Mo–PF3 bond cleavage in adsorbed Mo(PF3), giving Mo* + PF3*, on Mo(110)
functional: optB88-vdW//rev-vdW-DF2
remark: the same calculation in rev-vdW-DF2 missed its lab check; no saddle, as the path falls straight to the products; the top lies below the separated reactants or products
activation energy along the proposed path, from the adsorbed reactant: 0.21 eV